Calculated properties

formula, space group, case, method, remark, result, experimental value
ordered Mg₀.₂₅Cd₀.₅Zn₀.₂₅O, R3m, -, MACE-MPA-0 (machine-learned potential), -, volume 14.6 Å³/atom, -
Cr3Si-type PtTa₃, -, -, HSE06, -, calculated band gap 0.00 eV, "band gap 0 eV (A15, a metal, no gap)"
W3VCN, Imm2, -, MACE-MPA-0 (machine-learned potential), -, Hill shear modulus 92.28 GPa; modulus of elasticity (Hill average) 250.3 GPa; Poisson's ratio ν_H in the Hill approximation 0.356; polycrystalline longitudinal sound velocity 5.354 km/s; polycrystalline transverse sound velocity 2.532 km/s; elastic Debye temperature θ_D 369.6 K, -
ordered MgZr₁.₅Ti₀.₅O₅, Cm, -, HSE06, -, volume 12.9 Å³/atom, -
VFe2, Immm, -, PBEsol, doubtful, B_0 212 GPa, -
MgZr2Ti, P4/mmm, -, OFR2, -, DOS within ~0.2 eV of E_F 0.922 states/eV per atom, -
Cs₅F₄Cl, C2/m, -, r²SCAN+D3(BJ)-ATM, doubtful, directionally averaged hole effective mass (harmonic mean) 5.407 mₑ, -
HfY₂MgO₆, R3̄, -, r2SCAN, -, E_f -3.59 eV per atom, -
ZnAg₂GeS₃Te, Cm, -, WC, -, volume 22.7 Å³/atom, -
SiSSe, P2₁/c, -, PET-OMAD-S+D3(BJ) (machine-learned potential), -, E_f -0.57 eV per atom, -
Au₈OF₆, R3̄, -, r2SCAN, without LO-TO splitting, highest Γ-point phonon frequency 387 cm^-1, -
Al₃Sc₂YN₆, P3m1, -, r2SCAN, -, directionally averaged hole effective mass (harmonic mean) 0.448 mₑ; Hill shear modulus 148.2 GPa; modulus of elasticity (Hill average) 363.8 GPa; elastic stiffness constant C11 424.6 GPa; elastic stiffness constant C12 139.8 GPa, -
ordered Cs₁.₅Rb₀.₅AuP, Pm, -, r²SCAN+D4+SOC, -, directionally averaged hole effective mass (harmonic mean) 1.002 mₑ, -
Co2HfSi2, I4/mmm, at 2 GPa, PBEsol, -, volume 12.8 Å³/atom, -
Cd2ZnSeS2, Cmc21, -, HSE06, -, crystal density 4.873 g/cm^3; mean nearest-neighbour distance 2.437 Å; a-axis lattice constant 12.28 Å; unit cell dimension b 7.147 Å; cell parameter along the c axis 6.729 Å; mean S–neighbor distance (4 nearest neighbors) 2.501 Å, -
hexagonal delafossite CuYO₂, -, -, LDA, -, volume 14.6 Å³/atom, -